First-principles data

Formula; Space group; Functional; Remark; E_form [eV per atom]
Ag2CuNbTe4; P-42m; r2SCAN meta-GGA; -; -0.33
ZnLi₂SiS₄; #121; r2SCAN meta-GGA; -; -1.17
AlWZrC; #164; BEEF-vdW; -; -0.32
GaAl₃CdZnO₈; #2; HSE06 hybrid DFT; -; -2.27
GaAlPN; Pmm2; DFT (PBEsol); -; -0.52
MgTiZn; P4/nmm; r2SCAN meta-GGA; -; -0.11
Au₂IrRu; #119; RPA@r2SCAN; -; 0.41
Mo₃TiSe₂Te₆; #156; mBEEF; doubtful: it includes the strain energy of another functional's geometry; -0.45